Calculated properties

[TASK] interstitial H near the interface of nitrided SiO2 on Si(110), 0.5 Å into the amorphous SiO2 from interface 1, bonded to 1 N at charge +1, bonded to 1 Si at charge -1 (remark: one site in one model; a metastable level in HSE06; the H stays a proton, with its electrons on the stack's own atoms; the same calculation in HSE06 missed its lab check): E_t − E_v (0/-1), Si = 0.61 eV
[TASK] interstitial H near the interfaces of the Si(110)/SiO2/HfO2 stack, 0.1 Å into the Si from interface 1, the upper (110) face of Si against SiO2, bonded to 1 O at charge +1, bonded to 1 Si at charge -1 (remark: one site in one model; a metastable level in HSE06; its rebonding leaves an atom further out short of a bond; the same calculation in HSE06 missed its lab check): E_t − E_v (0/-1), Si = 0.68 eV